Compound & Space group & Functional & Result \\
\hline
Li2TiIr2ZnGa2 & P-4m2 & r2SCAN & closest Li–Ga contact distance 2.54 Å; closest Li–Zn contact distance 2.54 Å; closest Ir–Ga contact distance 2.59 Å; closest Ti–Ir contact distance 2.59 Å \\
Ag4Ga2In2Mg3 & P-3m1 & r2SCAN & closest Ag–Ga contact distance 2.64 Å; closest Ag–In contact distance 2.79 Å; closest Mg–Ag contact distance 2.87 Å \\
As2NdNi2 & I4/mmm & r2SCAN & closest Ni–As contact distance 2.35 Å; closest Nd–As contact distance 3.18 Å \\
RbBiMnSe3 & P21/m & r2SCAN+rVV10 & closest Mn–Se contact distance 2.51 Å; closest Bi–Se contact distance 2.77 Å; closest Rb–Se contact distance 3.45 Å \\